DFT results

r2SCAN run on RbHgF₂Br (110) surface (space group P2₁/m), 15.6 Å thick film finished: average nearest-neighbour interatomic distance = 2.342 angstrom, film thickness t from the outermost nuclear positions = 13.55 angstrom, shortest nearest-neighbor distance = 2.099 angstrom
r2SCAN run on Fe₆Co₂N (101) surface (space group I4/mmm), 12.3 Å thick film finished: average nearest-neighbour interatomic distance = 2.043 angstrom, film thickness t from the outermost nuclear positions = 11.17 angstrom, shortest nearest-neighbor distance = 1.820 angstrom
r2SCAN run on BaPdInSn₂ (100) surface (space group I4mm), 7.3 Å thick film finished: average nearest-neighbour interatomic distance = 2.865 angstrom, film thickness t from the outermost nuclear positions = 5.097 angstrom, shortest nearest-neighbor distance = 2.607 angstrom
r2SCAN run on Pt₃In₈Ga (111) surface (space group Pm-3m), 7.4 Å thick film finished: average nearest-neighbour interatomic distance = 2.758 angstrom, film thickness t from the outermost nuclear positions = 5.603 angstrom, shortest nearest-neighbor distance = 2.736 angstrom
r2SCAN run on Zr₂Ni₂GeSb (110) surface (space group I-42d), 8.4 Å thick film finished: average nearest-neighbour interatomic distance = 2.498 angstrom, film thickness t from the outermost nuclear positions = 6.877 angstrom, shortest nearest-neighbor distance = 2.417 angstrom
HSE06 run on NaBeP (100) surface (space group P4/nmm), 11.2 Å thick film finished: average nearest-neighbour interatomic distance = 2.402 angstrom, film thickness t from the outermost nuclear positions = 9.741 angstrom, shortest nearest-neighbor distance = 2.121 angstrom
PBEsol run on V₉Ir (100) surface (space group C2/m), 12.0 Å thick film finished: average nearest-neighbour interatomic distance = 2.452 angstrom, film thickness t from the outermost nuclear positions = 10.57 angstrom, shortest nearest-neighbor distance = 2.353 angstrom
r2SCAN run on Pd₃Ag₄ (100) surface (space group Immm), 7.0 Å thick film finished: average nearest-neighbour interatomic distance = 2.762 angstrom, film thickness t from the outermost nuclear positions = 5.658 angstrom, shortest nearest-neighbor distance = 2.688 angstrom
r2SCAN run on wurtzite indium nitride (10-10) surface, 9.2 Å thick film finished: average nearest-neighbour interatomic distance = 2.099 angstrom, film thickness t from the outermost nuclear positions = 7.177 angstrom, shortest nearest-neighbor distance = 2.045 angstrom
PBEsol run on La3ZnN, (11-20) film, about 11 Å thick (on the ordered crystal's own axes), with Nd for the outermost La finished: average nearest-neighbour interatomic distance = 2.567 angstrom, vertical distance between the top and bottom atoms = 9.354 angstrom, minimum distance d_min from a substitution site to any atom in the rest of the slab = 2.257 angstrom
HSE06 run on Li₃Tl₂Br₅ (010) surface (space group C2/m), 4.2 Å thick film finished: average nearest-neighbour interatomic distance = 2.564 angstrom, film thickness t from the outermost nuclear positions = 3.090 angstrom, shortest nearest-neighbor distance = 2.392 angstrom
PBEsol run on YAl (001) surface (space group Cmcm), 6.6 Å thick film finished: average nearest-neighbour interatomic distance = 2.883 angstrom, film thickness t from the outermost nuclear positions = 4.450 angstrom, shortest nearest-neighbor distance = 2.694 angstrom
r2SCAN run on HfPtPdCu (100) surface (space group I-4m2), 9.9 Å thick film finished: average nearest-neighbour interatomic distance = 2.731 angstrom, film thickness t from the outermost nuclear positions = 8.022 angstrom, shortest nearest-neighbor distance = 2.695 angstrom
r2SCAN run on Mg₂Pd₂In₃ (100) surface (space group C2/m), 9.1 Å thick film finished: average nearest-neighbour interatomic distance = 2.671 angstrom, film thickness t from the outermost nuclear positions = 7.588 angstrom, shortest nearest-neighbor distance = 2.630 angstrom
r2SCAN run on Ga₂AlB₂As₅ (11-20) surface (space group R3m), 5.6 Å thick film finished: average nearest-neighbour interatomic distance = 2.206 angstrom, film thickness t from the outermost nuclear positions = 4.646 angstrom, shortest nearest-neighbor distance = 1.762 angstrom
r2SCAN run on RhNi₃ (100) surface (space group Pmmn), 8.2 Å thick film finished: average nearest-neighbour interatomic distance = 2.488 angstrom, film thickness t from the outermost nuclear positions = 6.128 angstrom, shortest nearest-neighbor distance = 2.483 angstrom
HSE06+D3 run on YTeBr (space group Pmmn), sheet, 2 layers finished: average nearest-neighbour interatomic distance = 2.888 angstrom, vertical distance between the top and bottom atoms = 14.36 angstrom, average interlayer distance d = 8.225 angstrom
PBEsol run on CrIrCo₂ (010) surface (space group Cmcm), 8.8 Å thick film (remark: doubtful) finished: average nearest-neighbour interatomic distance = 2.439 angstrom, film thickness t from the outermost nuclear positions = 7.190 angstrom, shortest nearest-neighbor distance = 2.416 angstrom
r2SCAN run on Ir₂B₃ (10-10) surface (space group P6₃/mmc), 5.4 Å thick film finished: average nearest-neighbour interatomic distance = 2.012 angstrom, film thickness t from the outermost nuclear positions = 3.503 angstrom, shortest nearest-neighbor distance = 1.851 angstrom
r2SCAN run on fcc platinum (311) surface, 3.5 Å thick film finished: average nearest-neighbour interatomic distance = 2.647 angstrom, film thickness t from the outermost nuclear positions = 2.150 angstrom, shortest nearest-neighbor distance = 2.645 angstrom
r2SCAN run on CaNiIn₄ (110) surface (space group Cmcm), 12.7 Å thick film finished: average nearest-neighbour interatomic distance = 2.753 angstrom, film thickness t from the outermost nuclear positions = 11.94 angstrom, shortest nearest-neighbor distance = 2.548 angstrom
r2SCAN run on BaLaAu₄ (11-20) surface (space group P6/mmm), 9.5 Å thick film finished: average nearest-neighbour interatomic distance = 2.957 angstrom, film thickness t from the outermost nuclear positions = 7.277 angstrom, shortest nearest-neighbor distance = 2.733 angstrom
r2SCAN run on CaLaSe2 (space group I41/amd), (001) surface, 14.8 Å film finished: average nearest-neighbour interatomic distance = 2.943 angstrom, film thickness t from the outermost nuclear positions = 12.35 angstrom, shortest nearest-neighbor distance = 2.831 angstrom
r2SCAN run on BaPdCuGa (11-20) surface (space group R3m), 6.6 Å thick film finished: average nearest-neighbour interatomic distance = 2.647 angstrom, film thickness t from the outermost nuclear positions = 5.076 angstrom, shortest nearest-neighbor distance = 2.450 angstrom
r2SCAN run on BaIr₂BAs (100) surface (space group I4mm), 9.9 Å thick film finished: average nearest-neighbour interatomic distance = 2.371 angstrom, film thickness t from the outermost nuclear positions = 9.190 angstrom, shortest nearest-neighbor distance = 1.971 angstrom
r2SCAN run on HfTiCu (110) surface (space group I4mm), 8.6 Å thick film finished: average nearest-neighbour interatomic distance = 2.595 angstrom, film thickness t from the outermost nuclear positions = 6.445 angstrom, shortest nearest-neighbor distance = 2.508 angstrom
PBEsol run on SrSiAs₂, (110) slab, ca. 10 Å thick, in the ordered crystal's own setting, outermost As sites occupied by P finished: average nearest-neighbour interatomic distance = 2.467 angstrom, vertical distance between the top and bottom atoms = 8.534 angstrom, minimum distance d_min from a substitution site to any atom in the rest of the slab = 2.110 angstrom
HSE06 run on RbKSb₂S₄ (100) surface (space group C2), 15.2 Å thick film finished: average nearest-neighbour interatomic distance = 2.604 angstrom, film thickness t from the outermost nuclear positions = 14.06 angstrom, shortest nearest-neighbor distance = 2.394 angstrom
PBEsol run on Co₃Ga₂Al₂ (10-11) surface (space group R-3m), 10.2 Å thick film finished: average nearest-neighbour interatomic distance = 2.370 angstrom, film thickness t from the outermost nuclear positions = 9.194 angstrom, shortest nearest-neighbor distance = 2.309 angstrom
PBEsol run on BaSn₃, (0001) slab, around 8 angstroms thick, outermost tin swapped out for germanium finished: average nearest-neighbour interatomic distance = 2.913 angstrom, vertical distance between the top and bottom atoms = 5.157 angstrom, minimum distance d_min from a substitution site to any atom in the rest of the slab = 2.939 angstrom
r2SCAN run on Mg₅Pd₄Sn (110) surface (space group P4/mmm), 6.6 Å thick film finished: average nearest-neighbour interatomic distance = 2.734 angstrom, film thickness t from the outermost nuclear positions = 5.095 angstrom, shortest nearest-neighbor distance = 2.591 angstrom
HSE06 run on Zr₂TiGeO₈ (100) surface (space group Imm2), 9.9 Å thick film finished: average nearest-neighbour interatomic distance = 1.899 angstrom, film thickness t from the outermost nuclear positions = 9.127 angstrom, shortest nearest-neighbor distance = 1.800 angstrom